Simulation summary

an unsupported (110) thin film of polar orthorhombic HfO$_{2}$ (space group Pmn21) with a thickness of 4 metal-atom layers (indexed on a 3.4 × 5.1 × 3.8 Å cell, bare) was studied in r2SCAN+rVV10 (remark: not checked against measurements), where its surface energy (mean of both faces) equals 1.66 J/m2, its energy relative to the bulk monoclinic (P21/c) phase equals 713.5 meV per cation, its energy of the crystal that it was cut from relative to the bulk monoclinic (P21/c) phase equals 109.9 meV per cation and its magnitude of the difference between its faces' vacuum levels equals 0.00 eV.

a slab model of the orthorhombic Pca21 ZrO$_{2}$ (111) surface (free-standing, 5 cation layers) (polar axis c, 1×2 cell, with 1 × (O²⁻ added on the positive face and O²⁻ taken off on the negative face) per 92 Å² cell) was studied in PBEsol on r2SCAN+rVV10 geometries (remark: not checked against measurements), where its surface energy (mean of both faces) equals 1.22 J/m2, its energy relative to the bulk monoclinic (P21/c) phase equals 400.8 meV per cation, its energy of the crystal that it was cut from relative to the bulk monoclinic (P21/c) phase equals 52.3 meV per cation, its energy change from the bare film (per pair of charges put on the faces, negative if favorable) equals -0.810 eV and its vacuum level at the polarization's positive face minus that at its negative face equals 0.26 eV.